| crystal | symmetry | theory | RPA total energy of the zinc blende (B3) polymorph relative to this phase [meV per atom] | unsigned energy difference vs. the zinc blende polymorph (RPA) [meV per atom] |
|---|---|---|---|---|
| rock-salt LaSb | Fm-3m | the RPA on a second structure type (on r2SCAN's orbitals) | 658 | 658 |